First-principles data

[the study of doping limits (r2SCAN, against HSE06's band edges)] La2Te4O11 in C2/c, monoclinic: n-type doping limit below the conduction band minimum = 1.46 eV
[r2SCAN] Ag8Hg3RhSn4Se16 in Cm: volume per atom = 27.7 Å^3/atom
[r2SCANh] Rb16Li8Al8H47Cl in P1, triclinic: calculated energy gap including spin-orbit interaction = 3.70 eV, D_calc = 2.41 g/cc, formation energy ΔEcp relative to the most competing phases = 10 meV atom⁻¹
[r2SCAN] ThPd in Pnma, (001) surface: surface energy per unit area = 1.23 J m⁻²
[r2SCAN] Ga2TeS2(110) surface in I4_1md, tetragonal: E_vac − E_VBM = 5.73 eV
[r2SCAN] ReIr(10-10) surface in P-6m2, hexagonal: surface energy per unit area = 3.32 J m⁻²
[r2SCAN] Hf4C3N in R-3m, rhombohedral, isolated In impurity: solution energy of In on the Hf site = 2.85 eV, Hf-site substitutional solution enthalpy of In at solute saturation = 2.85 eV, change in supercell volume on replacing one hafnium atom with indium = 2.8 Å3
[r2SCAN+rVV10] CdBeSe2(100) surface in P-4m2, tetragonal: surface energy per unit area = 0.53 J m⁻²